First-principles data

According to LAK on r2SCAN geometries, a Ga atom (bonded to 4 O; 3.66 Å from the defect) at an O vacancy (charge 0; the missing O was bonded to 2 In and 1 Ga; nearest metals In at 1.4 Å, Ga at 1.7 Å, In at 2.2 Å, Ga at 3.7 Å and Ga at 3.7 Å) in InGaZnO₄ in the amorphous state (remark: such values missed their lab check; a learned potential made the glass) has a C_Q(⁷¹Ga) of 10.2 MHz.